Simulation summary

β-Si3N4(0001) (6.0 NH2/nm², 6.0 NH/nm²), C atom (in a molecule with no bond to the surface; bonded to 3 H and C; one of 2 alike) of intact adsorbed Ru(EtCp)2, adsorbed at an areal density of 0.67/nm²
functional: r²SCAN ΔSCF on r²SCAN+rVV10 geometries
remark: its lab check passed, but had no case like this
binding energy Eb of the carbon 1s level with respect to the vacuum level of the surface without adsorbates (calibrated to one measured line): 289.11 eV

a-HfO2 functionalized with OH at 6.7 groups/nm², C atom (bonded to 3 H and F) of intact adsorbed CH3F, adsorbed at an areal density of 0.84/nm²
functional: r²SCAN ΔSCF on r²SCAN+rVV10 geometries
remark: its lab check passed, but had no case like this; one small patch, and a learned potential made the glass; less sure, as electrons probably drifted into a level that the hole pulls down
binding energy Eb of the carbon 1s level with respect to the vacuum level of the surface without adsorbates (calibrated to one measured line): 292.47 eV

(101) face of alpha-cristobalite SiO2 with 2.4 O-bound trimethylsilyl groups and 2.4 OH groups per square nanometre, C atom (bonded to 3 H and Al) of intact adsorbed AlMeCl2, adsorbed at an areal density of 0.61/nm²
functional: PBEsol ΔSCF on r²SCAN+rVV10 geometries
remark: its lab check passed, but had no case like this; one of several forms of this termination
binding energy Eb of the carbon 1s level with respect to the vacuum level of the surface without adsorbates (calibrated to one measured line): 288.38 eV

a-Al2O3 functionalized with OH at 7.2 groups/nm², C atom (bonded to 3 H and N; one of 4 alike) of intact adsorbed Hf(NEtMe)4, adsorbed at an areal density of 0.45/nm²
functional: r²SCAN ΔSCF on r²SCAN+rVV10 geometries
remark: its lab check passed, but had no case like this; one small patch, and a learned potential made the glass; the surface is metastable, as it has a lower form; at best metastable, as a reacted form is lower
binding energy Eb of the carbon 1s level with respect to the vacuum level of the surface without adsorbates (calibrated to one measured line): 290.58 eV

bare Cu(111), C atom (in C3NiO3; bonded to O and Ni; one of 3 alike) of the adsorbed product of the step Ni(CO)4 → Ni(CO)3* + CO*, coverage 1.14 per nm²
functional: RPBE ΔSCF on r²SCAN+rVV10 geometries
remark: its lab check passed, but had no case like this; the product may have lower forms
C 1s core-level binding energy (CLBE, Fermi-level reference, aligned to one measured peak): 285.95 eV

pristine Si0.5Ge0.5(100) with buckled dimers in a p(2×2) arrangement, C atom (bonded to 2 H and C, and to Ge of the surface) of intact adsorbed C2H4, adsorbed at an areal density of 0.82/nm²
functional: r²SCAN ΔSCF on r²SCAN+rVV10 geometries
remark: one random arrangement of the alloy
binding energy Eb of the carbon 1s level with respect to the vacuum level of the surface without adsorbates (calibrated to one measured line): 288.78 eV

clean anatase-TiO2(101) slab, C atom (bonded to 3 H and C; one of 2 alike) of intact adsorbed AlMe2(OiPr), adsorbed at an areal density of 0.86/nm²
functional: HSE06 ΔSCF on r²SCAN+rVV10 geometries
remark: its lab check passed, but had no case like this
binding energy Eb of the carbon 1s level with respect to the vacuum level of the surface without adsorbates (calibrated to one measured line): 289.77 eV

bare (111)-oriented palladium surface, C atom (in C2H5; bonded to 2 H and C, and to Pd of the surface; one of 2 alike) of reacted GaEt3 (split into C2H5Ga (on Pd) and 2 × C2H5 (on Pd)), adsorbed at an areal density of 0.95/nm²
functional: RPBE ΔSCF on r²SCAN+rVV10 geometries
remark: its lab check passed, but had no case like this; other products may be lower
C 1s core-level binding energy (CLBE, Fermi-level reference, aligned to one measured peak): 283.23 eV

clean (100) surface of silicon with p(2×2) ordering of buckled dimers, C atom (bonded to H and 2 C, and to Si of the surface; one of 2 alike) of intact adsorbed phenol, adsorbed at an areal density of 0.85/nm²
functional: PBEsol ΔSCF on r²SCAN+rVV10 geometries
binding energy Eb of the carbon 1s level with respect to the vacuum level of the surface without adsorbates (calibrated to one measured line): 289.44 eV

bare (111)-oriented platinum surface, C atom (bonded to 2 H, C and S) of intact adsorbed EtSH, adsorbed at an areal density of 0.94/nm²
functional: r²SCAN ΔSCF on r²SCAN+rVV10 geometries
remark: its lab check passed, but had no case like this
C 1s core-level binding energy (CLBE, Fermi-level reference, aligned to one measured peak): 284.89 eV

fluorinated ZnO(10-10) surface of wurtzite, 11.9 F per nm², C atom (bonded to 3 H and C; one of 2 alike) of intact adsorbed iPrOH, adsorbed at an areal density of 0.75/nm²
functional: r²SCAN ΔSCF on r²SCAN+rVV10 geometries
remark: its lab check passed, but had no case like this; the surface is metastable, as it has a lower form; a bond of the surface opens
binding energy Eb of the carbon 1s level with respect to the vacuum level of the surface without adsorbates (calibrated to one measured line): 291.07 eV

clean AlN(10-10) slab, C atom (in C2H5; bonded to 2 H and C, and to Al of the surface) of reacted GaEt3 (split into C4H10Ga (on Al and N) and C2H5 (on Al)), adsorbed at an areal density of 1.08/nm²
functional: PBEsol ΔSCF on r²SCAN+rVV10 geometries
remark: its lab check passed, but had no case like this; other products may be lower
binding energy Eb of the carbon 1s level with respect to the vacuum level of the surface without adsorbates (calibrated to one measured line): 287.88 eV

Ir(111) slab with a p(2×2) array of O adatoms in threefold fcc positions (¼ monolayer), C atom (bonded to 3 C, and to O of the surface) of intact adsorbed (1,3-cyclohexadiene)(methylcyclopentadienyl)iridium, adsorbed at an areal density of 0.98/nm²
functional: PBEsol ΔSCF on r²SCAN+rVV10 geometries
remark: its lab check passed, but had no case like this; partly dissociated, with a bond stretched by over 18%; a bond of the surface opens
C 1s core-level binding energy (CLBE, Fermi-level reference, aligned to one measured peak): 285.51 eV

hydroxyl-covered monoclinic ZrO2(-111) with a bridging OH density of 4.5 × 10¹⁴ cm⁻², C atom (bonded to 3 H and N; C-N 1.47 Å; one of 3 alike) of intact adsorbed Zr(NEtMe)4, adsorbed at an areal density of 0.75/nm²
functional: r²SCAN ΔSCF on r²SCAN+rVV10 geometries
remark: its lab check passed, but had no case like this; a bond of the surface opens
binding energy Eb of the carbon 1s level with respect to the vacuum level of the surface without adsorbates (calibrated to one measured line): 289.64 eV

bare Mo(110), C atom (bonded to H and 2 C, and to 2 Mo of the surface; C-C 1.48 to 1.52 Å, C-surface Mo 2.24 to 2.61 Å) of intact adsorbed CoCp2, coverage 0.89 per nm²
functional: RPBE ΔSCF on r²SCAN+rVV10 geometries
remark: its lab check passed, but had no case like this; partly dissociated, with a bond stretched by over 18%
C 1s core-level binding energy (CLBE, Fermi-level reference, aligned to one measured peak): 284.11 eV

bare (0001)-oriented ruthenium surface, C atom (bonded to H, O and 2 C; C-O 1.42 Å, C-C 1.52 Å) of intact adsorbed Hf(OiPr)4, adsorbed at an areal density of 0.63/nm²
functional: RPBE ΔSCF on r²SCAN+rVV10 geometries
remark: its lab check passed, but had no case like this; a charge-transfer final state, so the main line may lie higher
C 1s core-level binding energy (CLBE, Fermi-level reference, aligned to one measured peak): 286.37 eV

bare (110)-oriented tungsten surface, C atom (in C5H5Co; bonded to H, 2 C and Co; one of 5 alike) of the adsorbed product of the step CoCp2 → Co(C5H5)* + C5H5*, adsorbed at an areal density of 0.88/nm²
functional: RPBE ΔSCF on r²SCAN+rVV10 geometries
remark: its lab check passed, but had no case like this; the product may have lower forms
C 1s core-level binding energy (CLBE, Fermi-level reference, aligned to one measured peak): 284.48 eV

a-InGaZnO4 functionalized with OH at 6.9 groups/nm², C atom (in C12H33HfN4; bonded to 2 H, N and C; one of 4 alike) of reacted Hf(NEtMe)4 (turned into C12H33HfN4 (with H from the slab, on Ga and O)), adsorbed at an areal density of 0.43/nm²
functional: r²SCAN ΔSCF on r²SCAN+rVV10 geometries
remark: its lab check passed, but had no case like this; one small patch, and a learned potential made the glass; the surface is metastable, as it has a lower form; other products may be lower
binding energy Eb of the carbon 1s level with respect to the vacuum level of the surface without adsorbates (calibrated to one measured line): 290.30 eV

pristine C54 TiSi2(001), C atom (in CF; bonded to F, and to 2 Si and 2 Ti of the surface) of reacted CF2 (split into CF (on Si and Ti) and F (on Ti)), adsorbed at an areal density of 0.64/nm²
functional: RPBE ΔSCF on r²SCAN+rVV10 geometries
remark: its lab check passed, but had no case like this; the thin slab distorts; the surface is metastable, as it has a lower form; other products may be lower
C 1s core-level binding energy (CLBE, Fermi-level reference, aligned to one measured peak): 284.73 eV

bare cubic TaN(100), distorted, C atom (bonded to 3 H and N; one of 6 alike) of intact adsorbed SiH(NMe2)3, coverage 0.65 per nm²
functional: r²SCAN ΔSCF on r²SCAN+rVV10 geometries
remark: its lab check passed, but had no case like this; the thin slab distorts; the surface is metastable, as it has a lower form; the slab is probably too thin, so it may be 0.4 eV off; the hole is probably overscreened in this small cell; a charge-transfer final state, so the main line may lie higher
C 1s core-level binding energy (CLBE, Fermi-level reference, aligned to one measured peak): 287.17 eV

bare TiN(100), C atom (in C9H24N3Zr; bonded to 2 H, N and C; C-N 1.47 Å, C-C 1.52 Å) of the adsorbed product of the step Zr(NEtMe)4 → Zr(NEtMe)3* + NEtMe*, coverage 0.86 per nm²
functional: r²SCAN ΔSCF on r²SCAN+rVV10 geometries
remark: its lab check passed, but had no case like this; the product may have lower forms; the hole is probably overscreened in this small cell
C 1s core-level binding energy (CLBE, Fermi-level reference, aligned to one measured peak): 286.88 eV

MgO(111) (hydroxylated, bridging OH: 13.1 nm⁻²), C atom (bonded to 3 H and In; one of 3 alike) of intact adsorbed InMe3, adsorbed at an areal density of 1.09/nm²
functional: r²SCAN ΔSCF on r²SCAN+rVV10 geometries
remark: its lab check passed, but had no case like this
binding energy Eb of the carbon 1s level with respect to the vacuum level of the surface without adsorbates (calibrated to one measured line): 286.90 eV

bare Al(111), C atom (in C6H7; bonded to 3 H and C) of reacted Pt(MeCp)Me3 (split into C3H9Pt (on Al) and C6H7 (on Al)), coverage 0.91 per nm²
functional: RPBE ΔSCF on r²SCAN+rVV10 geometries
remark: its lab check passed, but had no case like this; other products may be lower; the hole is probably overscreened in this small cell; a charge-transfer final state, so the main line may lie higher
C 1s core-level binding energy (CLBE, Fermi-level reference, aligned to one measured peak): 285.56 eV

bare NiSi(010), in the setting Pnma, whose b is the shortest axis, C atom (bonded to H and 2 C, and to Si of the surface) of intact adsorbed RuCp2, coverage 0.89 per nm²
functional: r²SCAN ΔSCF on r²SCAN+rVV10 geometries
remark: its lab check passed, but had no case like this; the thin slab distorts; the surface is metastable, as it has a lower form; partly dissociated, with a bond stretched by over 18%
C 1s core-level binding energy (CLBE, Fermi-level reference, aligned to one measured peak): 284.33 eV